Cd2Pb2SeTe3 [Fmm2, orthorhombic] / PET-OMAD-S (machine-learned potential) / formation energy -0.25 eV per atom
TaMoCo3Cu [R3m] / SOGGA11 (remark: doubtful) / formation energy 0.04 eV per atom
In2Ga2BAs5 [R3m, rhombohedral] / TM (remark: doubtful: it includes the strain energy of another functional's geometry) / formation energy 0.00 eV per atom
TiCuPtAl [F-43m, cubic] / r²SCAN / formation energy -0.78 eV per atom